formula  symmetry  functional  remark  result
PtPd3Te6  R3m  MACE-MPA-0 (machine-learned potential)  without LO-TO splitting  top optical phonon 170 cm⁻¹
InCoHf2  P4/mmm  r²SCAN  -  bulk modulus 118 GPa
Ag5Hf  P4/mmm  WC  doubtful: it includes the strain energy of another functional's geometry  energy of formation 0.0 eV per atom
Sn2AgSe3  C2/c  MACE-MPA-0 (machine-learned potential)  -  bulk modulus 52 GPa